DFT results

Crystal & Case & Method & Remark & O K-edge XANES onset energy at σ = 0.25 Mb [eV] & O K-edge XAS centroid (528–548 eV) [eV] & Location of the 1st of 2 maxima in the O K-edge absorption cross-section [eV] & Absorption peak position E_peak at the O K edge (peak 2 of 2) [eV] \\
\hline
low-density non-crystalline InGaZnO4 (mass density 5.53 g/cm³) & O atom (neighbours Ga at 1.77 Å (which has 4 O), Zn at 1.91 Å (4 O), Zn at 1.94 Å (5 O)), quenched, defect-free, sample ID 2, 1 eV broadening applied, energy calibrant: measured ZnO peak & LAK with a full core hole on r2SCAN geometries & such values missed their lab check; a learned potential made the glass & 532.01 & 538.41 & 535.3 & 537.4 \\